DFT results

ScHOSe (P21/m), on the lattice of LuHOSe by SevenNet-0 (machine-learned potential) → B0 53 GPa